Simulation summary

Rb4IrO4 (space group I4/m), (100) surface, 16.3 Å film; HLE16 (remark: not the ground state); magnetic moment: 0.33 Bohr magnetons per atom
CrPdP(10-10) surface (space group P-62m, No. 189), 21.9 Å slab; HISS; magnetic moment: 1.09 Bohr magnetons per atom
CoPtCu4 (space group P-3m1), (10-10) surface, 6.7 Å film; optPBE-vdW; magnetic moment: 0.27 Bohr magnetons per atom
Ru2Co5, film with its surfaces parallel to the (0001) planes, approx. thickness: 14 Å, orientation: {111} (parent cubic basis), substitution: Cu for outermost Ru; HSE06; magnetic moment: 1.39 Bohr magnetons per atom